Compound & System & Method & Remark & Result \\
\hline
O vacancy close to the Ge(001)/GeO₂ interface & 2-coordinated site (all Ge) in amorphous GeO₂, 2.7 Å away from interface 1 & TASK & one site in one model; includes a wider rearrangement of the stack; its rebonding leaves an atom further out short of a bond; not converged with the cell's size; the same calculation in HSE06 missed its lab check & E_t − E_v (0/-2), Ge 0.55 eV \\
interstitial O near the interface of HfO2 on Ge(001) & 1.1 Å into the Ge from interface 1, the upper (001) face of Ge against HfO2, bonded to 2 Ge at charge +2, bonded to 1 Ge + 1 Hf at charge -2 & r²SCAN & one site in one model; one charge is only metastable; includes a wider rearrangement of the stack; its rebonding leaves an atom further out short of a bond; not converged with the cell's size; its depth differs with its charge; the same calculation in HSE06 missed its lab check & E_t − E_v (0/-1), Ge 1.33 eV; E_t − E_v (0/-2), Ge 0.80 eV; E_t − E_v (-1/-2), Ge 0.28 eV \\
germanium vacancy close to the Ge(001)/Al₂O₃ interface & in Ge, 7.6 Å from interface 1 (upper Ge(001) face in contact with Al₂O₃), site coordinated by 4 Ge & HISS & one site in one model; a nearby site is lower; a lower state of another sort isn't counted; not converged with the cell's size; the same calculation in HSE06 missed its lab check & E_t − E_v (-2/-3), Ge 0.77 eV \\